Within transition-state theory on rev-vdW-DF2//r²SCAN+rVV10, the reaction Ru(C5H5)(CO)2* + H2 → RuH(C5H5)(CO)2* + H* (with that H on an atom that held the fragment, and then RuC7H6O2 leaves to the gas) on amorphous WO3 with 4.1 OH per nm² (a model of tungsten's native oxide), carrying the product of O-H* + RuCpEt(CO)2 → O-Ru(C5H5)(CO)2* + C2H6 (cell footprint 1.46 nm², gas pressure set to 10 Pa) (remark: not checked against measurements; an upper limit; one patch of a glass that a learned potential made; the precursor's own reaction is doubtful) is found to have a log10 of the site-normalized net reaction rate in s⁻¹ at 150 °C, with competing channels neglected of -9.4, a log10 of the site-normalized net reaction rate in s⁻¹ at 250 °C, with competing channels neglected of -6.9, a log10 of the site-normalized net reaction rate in s⁻¹ at 350 °C, with competing channels neglected of -5.1 and a log10 of the site-normalized net reaction rate in s⁻¹ at 450 °C, with competing channels neglected of -3.8. The reaction Mo(NtBu)2(NMe2)2 → Mo(NtBu)2(NMe2)* + NMe2* (Mo(NtBu)2(NMe2)2 = bis(tert-butylimido)bis(dimethylamido)molybdenum) at a full inhibitor layer of butanethiol (bound by BuSH → C4H9S* + ½ H2; 6.1 per nm²), less one molecule per cell, on bare W(110) slab (cell footprint 1.48 nm², gas pressure set to 10 Pa) was studied in transition-state theory on optB88-vdW//r²SCAN+rVV10 (remark: not checked against measurements; a surface atom is drawn up, over an unknown barrier; from a constrained structure, not a true saddle; the final products' energy is unknown; the reference layer relaxed to a lower form; with estimated vibrations), where its log10 of the site-normalized net reaction rate in s⁻¹ at 150 °C, with competing channels neglected equals -71.4, its log10 of the site-normalized net reaction rate in s⁻¹ at 250 °C, with competing channels neglected equals -59.0 and its log10 of the site-normalized net reaction rate in s⁻¹ at 350 °C, with competing channels neglected equals -50.6. Within transition-state theory on rev-vdW-DF2//r²SCAN+rVV10, the reaction HfCl4 → HfCl3* + Cl* at a full inhibitor layer of bis(dimethylamino)dimethylsilane (bound by SiMe2(NMe2)2 → SiC4H12N* + C2H6N*; 1.3 per nm²) on bare cubic TaN(100), distorted (1.54 nm² cell, gas at 10 Pa) (remark: not checked against measurements; its electronic state is in doubt; the ideal slab's distortion is peculiar to this cell; the product can fall back, so it assumes a further step that takes 1 s; with estimated vibrations) is found to have a log10 of the site-normalized net reaction rate in s⁻¹ at 150 °C, with competing channels neglected of -5.5, a log10 of the site-normalized net reaction rate in s⁻¹ at 250 °C, with competing channels neglected of -6.7 and a log10 of the site-normalized net reaction rate in s⁻¹ at 350 °C, with competing channels neglected of -7.9. Within transition-state theory on ωB97M-V//r²SCAN+rVV10, the reaction Si-H* + Ru(PhEt)(Et-chd) → Si-Ru(Et-chd)(PhEt·H)* (Ru(PhEt)(Et-chd) = (1-ethyl-1,4-cyclohexadiene)(ethylbenzene)ruthenium) on (101) surface of α-cristobalite SiO₂ with 4.9 Si–H bonds per nm² (cell footprint 1.63 nm², gas pressure set to 10 Pa) (remark: r2SCAN+rVV10 missed its lab check on sticking probabilities; a lower path may exist; the path runs on past a lower product; the product can fall back, so it assumes a further step that takes 1 s; with estimated vibrations) is found to have a log10 of the site-normalized net reaction rate in s⁻¹ at 150 °C, with competing channels neglected of -18.3, a log10 of the site-normalized net reaction rate in s⁻¹ at 250 °C, with competing channels neglected of -17.4, a log10 of the site-normalized net reaction rate in s⁻¹ at 350 °C, with competing channels neglected of -16.8 and a log10 of the site-normalized net reaction rate in s⁻¹ at 450 °C, with competing channels neglected of -16.3. Within transition-state theory on rev-vdW-DF2//r²SCAN+rVV10, the reaction Co(iPr-amd)2 → Co(iPr-amd)* + iPr-amd* (Co(iPr-amd)2 = bis(N,N'-diisopropylacetamidinato)cobalt) on bare Ru(0001) (1.57 nm² cell, gas at 10 Pa) (remark: this method missed its lab check on sticking probabilities; a higher saddle may lie on the way; crowded by its periodic images; the adsorbed molecule has a nearly broken bond; the product can fall back, so it assumes a further step that takes 1 s; with estimated vibrations) is found to have a log10 of the site-normalized net reaction rate in s⁻¹ at 150 °C, with competing channels neglected of 1.4, a log10 of the site-normalized net reaction rate in s⁻¹ at 250 °C, with competing channels neglected of 1.1, a log10 of the site-normalized net reaction rate in s⁻¹ at 350 °C, with competing channels neglected of 0.8 and a log10 of the site-normalized net reaction rate in s⁻¹ at 450 °C, with competing channels neglected of 0.6. Within transition-state theory on rev-vdW-DF2//r²SCAN+rVV10, the reaction O-H* + RuO4 → O-RuO3(OH)* on surface-hydroxylated (1̄11)-oriented monoclinic HfO₂ carrying 2.3 terminally bound and 2.3 bridged OH per nm² (cell footprint 1.31 nm², gas pressure set to 10 Pa) (remark: this method missed its lab check on sticking probabilities; a lower path may exist; other bonds change too; the adsorbed and transition states count from slightly different forms of the surface; the product can fall back, so it assumes a further step that takes 1 s; the reference surface relaxed to a lower form; the surface rearranged as it relaxed) is found to have a log10 of the site-normalized net reaction rate in s⁻¹ at 150 °C, with competing channels neglected of -6.7, a log10 of the site-normalized net reaction rate in s⁻¹ at 250 °C, with competing channels neglected of -8.0, a log10 of the site-normalized net reaction rate in s⁻¹ at 350 °C, with competing channels neglected of -8.9 and a log10 of the site-normalized net reaction rate in s⁻¹ at 450 °C, with competing channels neglected of -9.6. The reaction Ru(EtCp)* + H2 → RuH* + EtCpH on a-Al₂O₃/O-Ru(EtCp)* with 7.2 OH nm⁻², formed via O-H* + Ru(EtCp)(NC4H4) → O-Ru(EtCp)* + pyrrole (cell footprint 1.11 nm², gas pressure set to 10 Pa) was studied in transition-state theory on rev-vdW-DF2//r²SCAN+rVV10 (remark: not checked against measurements; from a constrained structure, not a true saddle; one patch of a glass that a learned potential made; the precursor's own reaction is doubtful; the reference surface relaxed to a lower form; the slab has a lower form; with estimated vibrations), where its log10 of the site-normalized net reaction rate in s⁻¹ at 150 °C, with competing channels neglected equals -36.7, its log10 of the site-normalized net reaction rate in s⁻¹ at 250 °C, with competing channels neglected equals -28.3, its log10 of the site-normalized net reaction rate in s⁻¹ at 350 °C, with competing channels neglected equals -22.5 and its log10 of the site-normalized net reaction rate in s⁻¹ at 450 °C, with competing channels neglected equals -18.4. Within transition-state theory on HSE06-D3(BJ)//r²SCAN+rVV10, the reaction Ru(tmm)(CO)3 → Ru(tmm)(CO)2* + CO (Ru(tmm)(CO)3 = tricarbonyl(trimethylenemethane)ruthenium) at a full inhibitor layer of ethanol (bound by EtOH + OH* → C2H5O* + H2O; 5.7 per nm²), less one molecule per cell, on wurtzite CoO(0001) with 5.7 bridging OH per nm² (a model of cobalt's native oxide) (1.40 nm² cell, gas at 10 Pa) (remark: not checked against measurements; from a constrained structure, not a true saddle; with estimated vibrations) is found to have a log10 of the site-normalized net reaction rate in s⁻¹ at 150 °C, with competing channels neglected of -28.5, a log10 of the site-normalized net reaction rate in s⁻¹ at 250 °C, with competing channels neglected of -23.2 and a log10 of the site-normalized net reaction rate in s⁻¹ at 350 °C, with competing channels neglected of -19.5. Within transition-state theory on optB88-vdW//r²SCAN+rVV10, the reaction Ru(EtCp)2 → Ru(EtCp)* + EtCp* (Ru(EtCp)2 = bis(ethylcyclopentadienyl)ruthenium) at a full inhibitor layer of octylphosphonic acid (bound by OctPO3H2 → PC8H18O3* + ½ H2; 5.4 per nm²), less one molecule per cell, on bare Cu(111) slab (cell footprint 1.48 nm², gas pressure set to 10 Pa) (remark: not checked against measurements; a surface atom is drawn up, over an unknown barrier; an inhibitor lifts off the surface, over an unknown barrier; from a constrained structure, not a true saddle; includes a rearrangement of the surface; the final products' energy is unknown; the inhibitors move aside, over an unknown barrier; the reference layer relaxed to a lower form; with estimated vibrations) is found to have a log10 of the site-normalized net reaction rate in s⁻¹ at 150 °C, with competing channels neglected of -43.9, a log10 of the site-normalized net reaction rate in s⁻¹ at 250 °C, with competing channels neglected of -35.6 and a log10 of the site-normalized net reaction rate in s⁻¹ at 350 °C, with competing channels neglected of -30.0. The reaction N-H* + HfCp(NMe2)3 → N-Hf(NMe2)3* + CpH (HfCp(NMe2)3 = (cyclopentadienyl)tris(dimethylamido)hafnium) on a-Si₃N₄ surface bearing 4.3 NH₂ groups and 4.3 NH groups per nm² (cell footprint 1.16 nm², gas pressure set to 10 Pa) was studied in transition-state theory on rev-vdW-DF2//r²SCAN+rVV10 (remark: this method missed its lab check on sticking probabilities; a lower, reacted state exists; crowded by its periodic images; its edge-sharing tetrahedra may be unusually reactive; one patch of a glass that a learned potential made; the slab has a lower form; with estimated vibrations), where its log10 of the site-normalized net reaction rate in s⁻¹ at 150 °C, with competing channels neglected equals -8.0, its log10 of the site-normalized net reaction rate in s⁻¹ at 250 °C, with competing channels neglected equals -7.3, its log10 of the site-normalized net reaction rate in s⁻¹ at 350 °C, with competing channels neglected equals -6.8 and its log10 of the site-normalized net reaction rate in s⁻¹ at 450 °C, with competing channels neglected equals -6.4. Within transition-state theory on r²SCAN+rVV10, the reaction Mo(CO)6 → Mo(CO)5* + CO* at a full inhibitor layer of butylamine (bound by BuNH2 → C4H10N* + ½ H2; 5.6 per nm²) on pristine (100) surface of TiN (cell footprint 1.78 nm², gas pressure set to 10 Pa) (remark: not checked against measurements; from a constrained structure, not a true saddle; its electronic state is in doubt; the final products' energy is unknown; with estimated vibrations) is found to have a log10 of the site-normalized net reaction rate in s⁻¹ at 150 °C, with competing channels neglected of -44.4, a log10 of the site-normalized net reaction rate in s⁻¹ at 250 °C, with competing channels neglected of -36.3 and a log10 of the site-normalized net reaction rate in s⁻¹ at 350 °C, with competing channels neglected of -30.8. Within transition-state theory on rev-vdW-DF2//r²SCAN+rVV10, the reaction C2H5S* → C2H5* + S* at a full inhibitor layer of diethyl sulfide (bound by Et2S → C2H5S* + C2H5*; 2.6 per nm²) on bare Mo(110) (1.54 nm² cell) (remark: r2SCAN+rVV10 missed its lab check on layers' densities and losses; other bonds change too; the loss may only thin the layer; the product can fall back, so it assumes a further step that takes 1 s; the products may lie far above their lowest places; the reference surface relaxed to a lower form; with estimated vibrations) is found to have a log10 of the site-normalized net reaction rate in s⁻¹ at 150 °C, with competing channels neglected of 5.9, a log10 of the site-normalized net reaction rate in s⁻¹ at 250 °C, with competing channels neglected of 4.8, a log10 of the site-normalized net reaction rate in s⁻¹ at 350 °C, with competing channels neglected of 4.0 and a log10 of the site-normalized net reaction rate in s⁻¹ at 450 °C, with competing channels neglected of 3.4. The reaction HfCl4 → HfCl3* + Cl* on pristine (110) surface of RuO₂ (cell footprint 1.18 nm², gas pressure set to 10 Pa) was studied in transition-state theory on optB88-vdW//r²SCAN+rVV10 (remark: r2SCAN+rVV10 missed its lab check on sticking probabilities; its electronic state is in doubt; r2SCAN+rVV10's magnetism here may be an artefact), where its log10 of the site-normalized net reaction rate in s⁻¹ at 150 °C, with competing channels neglected equals 4.2, its log10 of the site-normalized net reaction rate in s⁻¹ at 250 °C, with competing channels neglected equals 4.1, its log10 of the site-normalized net reaction rate in s⁻¹ at 350 °C, with competing channels neglected equals 4.1 and its log10 of the site-normalized net reaction rate in s⁻¹ at 450 °C, with competing channels neglected equals 4.0. The reaction Hf(NMe2)4 → Hf(NMe2)3* + NMe2* (Hf(NMe2)4 = tetrakis(dimethylamido)hafnium) at a full inhibitor layer of bis(dimethylamino)dimethylsilane (bound by SiMe2(NMe2)2 + H* → SiC4H12N* + C2H7N; 2.0 per nm²), less one molecule per cell, on amorphous MoO₃ with 4.1 × 10¹⁴ OH/cm² (model of Mo native oxide) (cell footprint 1.46 nm², gas pressure set to 10 Pa) was studied in transition-state theory on optB88-vdW//r²SCAN+rVV10 (remark: not checked against measurements; from a constrained structure, not a true saddle; in the adsorbed product the ligand only bridges to the surface; its electronic state is in doubt; no saddle was found; one patch of a glass that a learned potential made; the product can fall back, so it assumes a further step that takes 1 s; with estimated vibrations), where its log10 of the site-normalized net reaction rate in s⁻¹ at 150 °C, with competing channels neglected equals -2.5, its log10 of the site-normalized net reaction rate in s⁻¹ at 250 °C, with competing channels neglected equals -1.9 and its log10 of the site-normalized net reaction rate in s⁻¹ at 350 °C, with competing channels neglected equals -1.9.